compound; case; method; remark; result
AlN (P63mc) with Sn on 6.25% of the Al sites (3.0×10²¹ cm⁻³); periodic array of neutral dopants, at the undoped r2SCAN lattice, no spin-orbit coupling; HSE06 on r2SCAN geometries; not checked against measurements; "calculated mean height above the valence band edge of the majority-spin impurity band in the forbidden gap 4.06 eV; calculated lowest energy of the dopant-induced majority-spin band in the gap, referenced to the top of the valence band 3.38 eV; calculated in-gap impurity band (IB) upper edge for majority spin (VBM = 0) 4.37 eV; in-gap impurity band filling (majority spin) 100 %; proportion of the impurity-induced majority-spin gap states residing on tin 33 %; contribution from the neighbours of Sn to the impurity band in the band gap (majority spin) 53 %"
AlSb (F-43m) with C replacing 3.12% of the Al atoms (5.4×10²⁰ cm⁻³); neutral dopants in a periodic supercell, lattice constants fixed at the undoped r2SCAN+rVV10 values, without SOC; TASK on r2SCAN geometries; not checked against measurements; "calculated mean height above the valence band edge of the majority-spin impurity band in the forbidden gap 0.80 eV; calculated lowest energy of the dopant-induced majority-spin band in the gap, referenced to the top of the valence band 0.46 eV; calculated in-gap impurity band (IB) upper edge for majority spin (VBM = 0) 0.88 eV; in-gap impurity band filling (majority spin) 92 %; proportion of the impurity-induced majority-spin gap states residing on carbon 17 %; contribution from the neighbours of C to the impurity band in the band gap (majority spin) 50 %"
GaP (F-43m) with Ge replacing 3.12% of the Ga atoms (7.7×10²⁰ cm⁻³); neutral dopants in a periodic supercell, undoped r2SCAN lattice parameters, without SOC; TASK on r2SCAN geometries; "not checked against measurements; its carriers are neither clearly free nor bound"; "calculated mean height above the valence band edge of the majority-spin impurity band in the forbidden gap 2.26 eV; calculated lowest energy of the dopant-induced majority-spin band in the gap, referenced to the top of the valence band 1.87 eV; calculated in-gap impurity band (IB) upper edge for majority spin (VBM = 0) 2.40 eV; in-gap impurity band filling (majority spin) 73 %; proportion of the impurity-induced majority-spin gap states residing on germanium 25 %; contribution from the neighbours of Ge to the impurity band in the band gap (majority spin) 37 %"
2H-MoS2 (P63/mmc) with I on 2.08% of the S sites (7.7×10²⁰ cm⁻³); bulk layered crystal, periodic array of neutral dopants, at the undoped r2SCAN+rVV10 lattice, no spin-orbit coupling; HSE06 on r2SCAN+rVV10 geometries; "not checked against measurements; its carriers are neither clearly free nor bound"; "calculated mean height above the valence band edge of the majority-spin impurity band in the forbidden gap 1.25 eV; calculated lowest energy of the dopant-induced majority-spin band in the gap, referenced to the top of the valence band 1.00 eV; calculated in-gap impurity band (IB) upper edge for majority spin (VBM = 0) 1.32 eV; in-gap impurity band filling (majority spin) 50 %; proportion of the impurity-induced majority-spin gap states residing on iodine 10 %; contribution from the neighbours of I to the impurity band in the band gap (majority spin) 56 %"
HfS2 (P-3m1) with 4.17% of the Hf sites occupied by Ta (6.2×10²⁰ cm⁻³); layered bulk, q = 0 dopants in a periodic supercell, cell fixed at the host r2SCAN+rVV10 lattice, dopant site -3m, spin-orbit coupling not included; r2SCAN on r2SCAN+rVV10 geometries; "not checked against measurements; another form is close in energy, and other methods may prefer it; its carriers are neither clearly free nor bound"; "calculated mean height above the valence band edge of the majority-spin impurity band in the forbidden gap 1.21 eV; calculated lowest energy of the dopant-induced majority-spin band in the gap, referenced to the top of the valence band 1.08 eV; calculated in-gap impurity band (IB) upper edge for majority spin (VBM = 0) 1.26 eV; in-gap impurity band filling (majority spin) 89 %; proportion of the impurity-induced majority-spin gap states residing on tantalum 44 %; contribution from the neighbours of Ta to the impurity band in the band gap (majority spin) 12 %"